DFT results

We ran PBEsol on Nb2VAu9 in P-3m1, no. 164 (remark: doubtful: the cell and its end members may not have kept one structure) and found that its mixing enthalpy with respect to Pm-3m VAu3 and Pm-3m NbAu3 is -13.41 meV atom⁻¹.